First-principles data

- A15 GaNb$_{3}$ (space group Pm-3n): GGA-PBEsol electronic density of states near the Fermi level (within about 0.4 eV) 1.282 states/eV per atom
- SnAlY$_{2}$Ge$_{2}$, (100) film, about 10 Å thick, orientation given in the ordered crystal's axes, with lutetium in place of the outermost yttrium: GGA-PBE average distance from each atom to its closest neighbor 2.786 Å, distance between the outermost atomic planes 9.067 Å, shortest interatomic distance between a substituted site and the remainder of the film 2.893 Å